Simulation summary

crystal; space group; system; theory; remark; result
aqueous-phase F⁻ attack that cleaves the Si–N bond of the SiN_x model cluster Si(OH)3-NHSiH3; -; associative pathway, 3 additional explicit waters, etchant concentration 1 mol/L; ωB97M-V/SMD//B3LYP-D4; this method missed its lab check; "Gibbs energy of the fourth transition state relative to the separated reactants (Si-N breaks, 25 °C) 46.7 kJ/mol; Gibbs energy of the product complex relative to the separated reactants (25 °C) -2.2 kJ/mol"
rhombohedral Zn17La2; R-3m; r2SCAN-optimized geometry; r2SCAN + Boltzmann transport with a constant mean free path; "this method missed its lab check; the bands' parts of the mean Hall coefficient nearly cancel, so unequal scattering could change even its sign"; "apparent carrier density from the size of the mean Hall coefficient at 295 K 2.08 ×10²² cm⁻³; Hall mobility at 295 K per nm of mean free path 1.38 cm²/(V s)"
polar orthorhombic (Pca21) HfO2; -; (001) film at -1% biaxial strain, uniform polarization reversal with the polar and spacer layers swapping roles; LDA; not checked against measurements; "switching barrier 81.5 meV per formula unit; spontaneous polarization (half the charge switched along c) 59.6 μC/cm²"
amorphous Ga-Zn-O with Ga:Zn = 1:2; -; "Zn atom (bonded to 4 O; 2.78 Å from the defect) at an O vacancy holding one H (charge -1; as H on metal; the missing O was bonded to 2 Ga and 2 Zn; nearest metals Ga at 1.8 Å, Zn at 2.6 Å, Zn at 2.8 Å, Zn at 3.3 Å and Zn at 3.4 Å)"; HSE06 on r2SCAN geometries; "such values missed their lab check; a learned potential made the glass; metals trap two of the electrons, and in HSE06 such forms are almost never as stable as charge +1; includes a lasting rearrangement of the glass"; quadrupole coupling C_Q of ⁶⁷Zn 29.6 MHz
clean Rh(111); -; O atom (bonded to H and C, and to Rh of the surface) of intact adsorbed CF3COOH, surface coverage 1.01 nm⁻²; RPBE ΔSCF on r2SCAN+rVV10 geometries; its lab check passed, but had no case like this; core-level O 1s binding energy (from the Fermi level, calibrated to one measured line) 532.34 eV
Σ3 [1-10] asymmetric tilt grain boundary with (552)/(112) boundary planes in fcc Al; -; -; PBEsol; not checked against measurements; work of separation 2.04 J/m²
monoclinic ZrO2; P2_1/c; C(i) defect, global-minimum configuration found for each charge state; r2SCAN; not checked against measurements; "relaxation volume (charge +2, Fermi level at the valence band top) 4.7 Å³; relaxation volume (charge +2, Fermi level at the conduction band bottom) 5.0 Å³; slope of the formation energy with tensile biaxial strain in the (001) plane (charge +2, Fermi level at the valence band top) -108 meV/%; slope of the formation energy with tensile strain under uniaxial stress along [100] (charge +2, Fermi level at the valence band top) 11 meV/%"
wurtzite AlN with Ge on 6.25% of the cation sites and compensating vacancies on 2.08% of the cation sites; -; stress-free, one quasi-random Al44Ge3N48 cell; PBEsol; the same calculation in r2SCAN+rVV10 missed its lab check; electromechanical coupling kt² 7.8 %
the aqueous cleavage of the Si-O bond of Si(OH)2-O in the ring Si(OH)2O(Si(OH)2O)2 (a cluster model of strained SiO2) by water (helped by H3PO4); -; 3 further explicit waters, etchant at 1 mol/L, associative path; ωB97M-V/SMD//B3LYP-D4; this method missed its lab check; "Gibbs energy of the reactant complex relative to the separated reactants (25 °C) 16.8 kJ/mol; Gibbs energy of the first transition state relative to the separated reactants (Si-O forms, 25 °C) 36.1 kJ/mol; Gibbs energy of the intermediate relative to the separated reactants (adduct, 25 °C) 35.6 kJ/mol; Gibbs energy of the second transition state relative to the separated reactants (Si-O breaks and 3 H transfers, 25 °C) 72.2 kJ/mol; Gibbs energy of the product complex relative to the separated reactants (25 °C) 29.1 kJ/mol"
gaseous Rh(C2H4)2; -; name: bis(ethylene)rhodium; binary-encounter-Bethe (BEB) theory on Hartree-Fock orbitals with an ωB97M-V threshold; "not checked against measurements; Hartree-Fock's electronic state may differ from DFT's"; "total electron-impact ionization cross section at 50 eV 16.5 Å²; total electron-impact ionization cross section at 70 eV 17.3 Å²; total electron-impact ionization cross section at 100 eV 16.9 Å²; total electron-impact ionization cross section at 200 eV 13.5 Å²; total electron-impact ionization cross section at 500 eV 8.02 Å²; total electron-impact ionization cross section at 1000 eV 4.88 Å²"
the reaction Hf(MeCp)(NH2)* → Hf(MeCp)(NH)* + H* on Hf/N-terminated HfN(100); -; -; harmonic transition-state theory on optB88-vdW//rev-vdW-DF2; "the same calculation in rev-vdW-DF2 missed its lab check on barriers; the program warned about an electronic state; the barrier may be too low, as DFT didn't follow the whole path"; "log10 of the forward rate constant in s⁻¹ (200 °C) 6.4; log10 of the forward rate constant in s⁻¹ (300 °C) 7.5; log10 of the forward rate constant in s⁻¹ (400 °C) 8.3; log10 of the backward rate constant in s⁻¹ (300 °C, per site at unit coverages) 2.8"
Si-terminated hexagonal MoSi2(10-11) with adsorbed SiO; -; -; r2SCAN+rVV10//rev-vdW-DF2; the same calculation in rev-vdW-DF2 missed its lab check; "adsorption energy (negative if bound) -3.06 eV; formation energy (against H2O(g), SiH4(g) and H2(g)) -1.30 eV"
monoclinic (P21/c) ZrO2 with Y on 12.5% and Si on 6.25% of cation sites and compensating vacancies on 3.12% of O sites; -; no applied stress, one SQS realization with cell contents Zr26Y4Si2O62; HSE06 on r2SCAN+rVV10 geometries; "not checked against measurements; the monoclinic phase is strongly distorted"; "highest filled level relative to the polar Pca21 phase's (aligned at the anions) -0.03 eV; lowest empty level relative to the polar Pca21 phase's (aligned at the anions) 0.04 eV"
a shorted capacitor of polar (Pca21) Hf0.5Zr0.5O2 (001) between Ti-ended TiN(111) electrodes; -; 8 cation planes thick, ordered alloy, at -2% biaxial strain, rock-salt TiN strained to fit the film, abrupt single-domain model, polarization counted from cubic fluorite; LDA on r2SCAN+rVV10 geometries; the same calculation in HSE06 missed its lab check; "electron barrier (interface that the polarization points away from) 0.82 eV; electron barrier (interface that the polarization points toward) 0.50 eV; hole barrier (interface that the polarization points away from) 3.17 eV; hole barrier (interface that the polarization points toward) 3.49 eV"
amorphous SiO2 with 4.1 Si-CH3 per nm²; -; O atom (bonded to O and Si of the surface) of adsorbed atomic O, coverage 0.69 per nm²; r2SCAN on r2SCAN+rVV10 geometries; "one small patch, and a learned potential made the glass; at best metastable, as a reacted form is lower; a bond of the surface opens; less sure, as electrons probably drifted into a level that the hole pulls down"; "Bader charge of O (with the core hole, counting its charge) -0.46 e; adsorbate's gain of Bader electrons with the core hole (which overstates the charge transfer) 0.63"
missing O atom near the interface of a SiO2 film on Si(001); -; 0.0 Å into the Si from interface 1, total charge 0, reaction: Si-Si + H2 → Si-H + H-Si; r2SCAN+rVV10 + transition-state theory with a kT/h prefactor; "one path at one site in one model; the products have a lower arrangement; not checked against measurements"; "log10 of the zero-point-corrected reverse rate per second (at 125 °C) -5.8; log10 of the zero-point-corrected reverse rate per second (at 400 °C) 2.1"
gas-phase abstraction reaction of H atoms with SiBr4 to give SiBr3 and HBr; -; -; transition-state theory with Eckart tunneling on CCSD(T)//ωB97X-D3(BJ); "this method's rates of abstraction were about tenfold off measurements; its basis overbinds saddles with such heavy atoms, so the barrier is probably too low"; "log10 of the rate constant in cm³ molecule⁻¹ s⁻¹ (100 °C, high-pressure limit) -16.6; log10 of the rate constant in cm³ molecule⁻¹ s⁻¹ (200 °C, high-pressure limit) -15.1; log10 of the rate constant in cm³ molecule⁻¹ s⁻¹ (300 °C, high-pressure limit) -14.2; log10 of the rate constant in cm³ molecule⁻¹ s⁻¹ (400 °C, high-pressure limit) -13.5"
two-atom system of uncharged Ni and Sn in free space; -; lowest-lying state found, measured from the free-atom dissociation limit; scalar-relativistic LDA; not checked against measurements; "interaction energy (0.7 Å apart) 638.2 eV; interaction energy (0.8 Å apart) 389.3 eV; interaction energy (0.9 Å apart) 244.0 eV; interaction energy (1 Å apart) 153.2 eV; interaction energy (1.1 Å apart) 94.69 eV; interaction energy (1.2 Å apart) 58.07 eV"
amorphous In-Ga-O with In:Ga = 1:2; -; "In atom (with a share of the trapped electrons; neighbours O at 2.13, 2.21, 2.27 and 2.57 Å; nearest metal In at 3.15 Å; 2.41 Å from the defect) at interstitial H (charge -1; as a hydroxyl; nearest metals In at 2.4 Å, In at 2.7 Å, In at 2.7 Å, In at 2.8 Å and In at 3.0 Å)"; HSE06 ΔSCF on r2SCAN geometries; "not checked against measurements; a learned potential made the glass; it may ionize in a larger cell; metals trap two of the electrons, and in HSE06 such forms are almost never as stable as charge +1; includes a lasting rearrangement of the glass; without the cell's charged background, about 0.2 eV higher per unit of positive charge"; core-level In 3d binding-energy shift (relative to its element's mean in the defect-free film) -1.07 eV
vacancy-compensated Ca-doped Pca2₁ ZrO2, Ca on 3.12% of cation sites and vacancies on 1.56% of O sites; -; (111) film, in-plane biaxial strain -2%, a single quasi-random Zr31CaO63 configuration, best (lowest) unconstrained path found for reversing P in 32 f.u.; HSE06 on r2SCAN+rVV10 geometries; not checked against measurements; switching barrier 21.5 meV per formula unit
the second transition state in the aqueous cleavage of the Si-N bond of Si(NHSiH3)(OH)2-NHSiH3 (a cluster model of silicon nitride) by HF; -; "3 further explicit waters, etchant at 1 mol/L, associative path; at this point: Si-N breaks"; ωB97M-V/SMD//B3LYP-D4; -; "Si-N Wiberg bond order (bond to the leaving group) 0.13; intrinsic atomic orbital charge on the central Si 1.91 e; intrinsic atomic orbital charge on the leaving N -0.99 e"
vacant O site in amorphous InGaZnO4; -; sample #6, 168 atoms; HSE06 (relaxed in HSE06); "a learned potential made the glass; not checked against measurements"; long-range migration barrier from the deepest site (charge +2) 1.40 eV
CH2NH2(ads) → CH2(ads) + NH2(ads) on Ru(0001); -; -; r2SCAN+rVV10//rev-vdW-DF2; not checked against measurements; reaction energy (each species adsorbed separately) -0.49 eV
the gas-phase dissociation WH → W + H; -; -; ωB97M-V//ωB97X-D3(BJ); "not checked against measurements; a ground state's spin is unsure"; bond dissociation energy at 0 K 2.87 eV
gas-phase dissociative ionization e⁻ + c-C4H3F5 → C4H2F5 (SMILES FC1[CH]C(F)(F)C1(F)F) + H⁺ + 2 e⁻; -; parent molecule: 1,1,2,2,3-pentafluorocyclobutane; B2GP-PLYP-D3(BJ)//ωB97X-D3(BJ); this method's mean absolute error is over its lab check's limit; thermochemical threshold energy at 0 K 17.90 eV
H interstitial near the amorphous HfO2/amorphous InGaZn4O7 interface; -; 4.7 Å from interface 1 in a-HfO2, bonded to 1 O for q = +1 and to 3 Hf for q = -1, EF at the VBM of a-InGaZn4O7, relative to H2 molecules; HISS; "one site in one model; not checked against measurements"; "formation energy (charge +1) -4.57 eV; formation energy (charge 0) 2.97 eV; formation energy (charge -1) 4.67 eV"
reaction of adsorbed Al(CH3) with adsorbed H to form adsorbed Al and adsorbed CH4 on Al-terminated Al3Ta(110); -; -; RPBE//rev-vdW-DF2; a lower minimum lies just before the saddle; activation barrier from the separately adsorbed reactants 1.41 eV
amorphous InGaZnO_x (In/Ga/Zn molar ratio 3/1/1); -; "O atom (bonded to 3 In and 1 Ga; 3.96 Å from the defect) at interstitial H (charge +1; as a hydroxyl; nearest metals Ga at 2.6 Å, In at 2.6 Å, In at 2.6 Å, In at 3.0 Å and Zn at 3.2 Å)"; r2SCAN; "not checked against measurements; a learned potential made the glass; without the cell's charged background, about 0.2 eV higher per unit of positive charge; with the core hole its sign may differ"; "initial-state O 1s binding-energy shift (relative to its element's mean in the defect-free film) 0.90 eV; initial-state O 1s binding-energy shift (relative to the same atom without the defect) 0.14 eV"
dimer-reconstructed Si(100)-(2×1) surface with each dimer atom capped by one H; -; etch step (*Si)2(*SiH)SiH + Cl2(g) → (*Si)2SiHCl + *SiHCl (Cl2 breaking the Si-Si dimer bond), 1.18 nm² supercell; transition-state theory on HSE06-D3(BJ)//r2SCAN+rVV10 with a CCSD(T) cluster correction; "r2SCAN+rVV10 missed its lab check on barriers; a lower path may exist"; "log10 of the rate of crossing the barrier in s⁻¹ (from the gas at 1 Torr, per free site, 25 °C) -6.9; log10 of the rate of crossing the barrier in s⁻¹ (from the gas at 1 Torr, per free site, 250 °C) -2.6; log10 of the rate of crossing the barrier in s⁻¹ (from the gas at 1 Torr, per free site, 600 °C) -0.3; log10 of the rate constant of crossing the barrier in s⁻¹ (from the adsorbed state, 25 °C) -0.3; log10 of the rate constant of crossing the barrier in s⁻¹ (from the adsorbed state, 250 °C) 5.0"
O vacancy in the vicinity of the a-InGaZnO4/a-SiO2 interface; -; 6.4 Å into the amorphous InGaZnO4 from interface 1, total charge 0, reaction: the O vacancy + H2 → 2 H on its cations; RPBE; "one path at one site in one model; may include a change elsewhere in the stack; the reactants have a lower arrangement; not checked against measurements"; energy of the initial state relative to the neutral site alone and H2 in the gas 1.68 eV
amorphous InGaZnO_x (In/Ga/Zn molar ratio 1/3/6); -; "In atom (neighbours O at 2.06, 2.12, 2.14, 2.14 and 2.19 Å; nearest metal Zn at 3.13 Å; 2.67 Å from the defect) at an O vacancy (charge +2; the missing O was bonded to 2 In, 1 Ga and 1 Zn; nearest metals In at 2.0 Å, Zn at 2.2 Å, Ga at 2.3 Å, In at 2.7 Å and Zn at 3.3 Å)"; r2SCAN; "not checked against measurements; a learned potential made the glass; includes a lasting rearrangement of the glass; without the cell's charged background, about 0.2 eV higher per unit of positive charge; with the core hole its sign may differ"; "initial-state In 1s binding-energy shift (relative to its element's mean in the defect-free film) 0.07 eV; initial-state In 1s binding-energy shift (relative to the same atom without the defect) 0.39 eV"
gaseous CrCl; -; name: chromium monochloride; PBE0-D3(BJ)//ωB97X-D3(BJ); not checked against measurements; "vertical ionization energy 8.42 eV; adiabatic ionization energy 8.34 eV; vertical electron affinity 1.03 eV"